Calculated properties

When the point defect V_Ga⁰ (site 1 of 6) in Ga6P3As2Sb [Pmm2] (24 atoms/cell) is calculated with PBEsol (remark: doubtful), the total spin magnetic moment of the cell is 0.238 μ_B and the maximum site-projected spin moment is 0.039 μ_B.
We ran r²SCAN on the point defect Ta_Al in calcium titanate-type MgAl2O4 (sublattice concentration 1/12) and found that its total spin magnetic moment of the cell is 2 μ_B.
We ran optB86b-vdW on a neutral B vacancy (site 2 of 3) in ScAl2B3N6 [Cm] (36-atom cell) and found that its total spin magnetic moment of the cell is 1 μ_B and its maximum site-projected spin moment is 0.425 μ_B.
When the point defect Sb_In⁰ (site 7 of 8) in ordered InP0.5As0.25Sb0.25 [Pm] (32 atoms/cell) is calculated with B3LYP (remark: doubtful), the total spin magnetic moment of the cell is 0.500 μ_B and the maximum site-projected spin moment is 0.066 μ_B.
We ran r2SCAN+rVV10 on the point defect Mg_Li in LiHFeAsO5 [P-1] (sublattice concentration 1/4) (remark: not the ground state) and found that its total spin magnetic moment of the cell is 19 μ_B and its maximum site-projected spin moment is 4.037 μ_B.
When the point defect Cu_W in tetragonal BaWO4 (Cu doping level: 12.5%) is calculated with r²SCAN, the total spin magnetic moment of the cell is 5 μ_B and the maximum site-projected spin moment is 1.109 μ_B.
We ran r2SCAN+D4 on the point defect Sb_i⁰ in In7As2Sb5 [P1] (42 atoms/cell) (remark: doubtful: the moment doesn't fit the electron count, so bands are partly filled on this k-mesh) and found that its total spin magnetic moment of the cell is 0.750 μ_B and its maximum site-projected spin moment is 0.181 μ_B.
We ran HSE06 on the point defect V_Ni⁰ in MgNi2O4 [Cmcm] (42 atoms/cell) and found that its total spin magnetic moment of the cell is 8 μ_B and its maximum site-projected spin moment is 1.269 μ_B.
We ran r²SCAN on the point defect Mg_Sb (5-fold site) in a sheet of InSb2S4F (sublattice concentration 1/8) and found that its total spin magnetic moment of the cell is 1 μ_B and its maximum site-projected spin moment is 0.197 μ_B.
We ran PBEsol on As substituting for S (site 2 of 3) in AlPS3Se [P1] (1 in 18) and found that its total spin magnetic moment of the cell is 1 μ_B and its maximum site-projected spin moment is 0.338 μ_B.
When the point defect Rh_Ag in AgC4N3 [Ima2] (Rh doping level: 16.7%) is calculated with PBEsol, the total spin magnetic moment of the cell is 2 μ_B and the maximum site-projected spin moment is 1.478 μ_B.
We ran r2SCANh on the point defect V_Sn⁰ in orthorhombic Cd2SnO4 (28 atoms/cell) and found that its total spin magnetic moment of the cell is 4 μ_B and its maximum site-projected spin moment is 0.749 μ_B.
When the point defect V_P⁰ (site 1 of 4) in ordered AlP0.75As0.25 [Amm2] (32 atoms/cell) is calculated with OFR2 (remark: doubtful), the total spin magnetic moment of the cell is 1 μ_B.
When the point defect Mo_Ti (site 1 of 2) in BaTiO3 [C2221] (sublattice concentration 1/6) is calculated with r2SCAN+rVV10, the total spin magnetic moment of the cell is 2 μ_B and the maximum site-projected spin moment is 1.053 μ_B.
When the point defect Bi_Si (site 1 of 2) in SiO2 [Ibam] (sublattice concentration 1/12) is calculated with r²SCAN, the total spin magnetic moment of the cell is 1 μ_B and the maximum site-projected spin moment is 0.258 μ_B.
We ran LDA on the point defect Pb_Al in ZnCrAlS4 [Imma] (sublattice concentration 1/4) and found that its total spin magnetic moment of the cell is 11.05 μ_B and its maximum site-projected spin moment is 2.727 μ_B.